Simulation summary

cubic Y2O3 (Ia-3), N on O's site, charge +3, spin 1, about C1 symmetry, nucleus: Y with 5 O at 2.12 to 2.28 Å and 1 N at 2.68 Å, 2.68 Å from the atom with the most spin
functional: HSE
remark: this charge is never the stable one; the isotropic part lacks core polarization
isotropic part of the ⁸⁹Y hyperfine tensor: -1.86 MHz
axial component b of the ⁸⁹Y hyperfine tensor (where A∥ = a + 2b): -1.10 MHz

bixbyite In2O3 (Ia-3, #206), Y-for-In substitution, charge +1, spin 1/2, on the In site with 6 O at a mean 2.19 Å, about C2 symmetry, nucleus: Y with 6 O at 2.19 to 2.30 Å, part of the defect, 3.69 Å from the atom with the most spin
functional: PBEsol on HSE06 geometries
remark: the isotropic part lacks core polarization
isotropic part of the ⁸⁹Y hyperfine tensor: 0.16 MHz
axial component b of the ⁸⁹Y hyperfine tensor (where A∥ = a + 2b): 0.07 MHz

β-Si3N4, Y-for-Si substitution, charge -2, spin 1/2, about Cs symmetry, nucleus: Y with 5 N at 2.11 to 2.75 Å, part of the defect and with the most spin
functional: r2SCAN on HSE06 geometries
remark: hardly checked against measurements for such a metal; this charge is never the stable one; the orbital term is left out, and may be large; the isotropic part lacks core polarization
isotropic part of the ⁸⁹Y hyperfine tensor: -15.4 MHz
axial component b of the ⁸⁹Y hyperfine tensor (where A∥ = a + 2b): -6.23 MHz

diamond cubic Si, Y at an interstitial site, charge +1, spin 1, about C3v symmetry, nucleus: Y with 10 Si at 2.56 to 2.87 Å, part of the defect and with the most spin
functional: HSE
remark: hardly checked against measurements for such a metal; the ground state is unsure; the orbital term is left out, and may be large; the isotropic part lacks core polarization
isotropic part of the ⁸⁹Y hyperfine tensor: 0.41 MHz
axial component b of the ⁸⁹Y hyperfine tensor (where A∥ = a + 2b): 0.65 MHz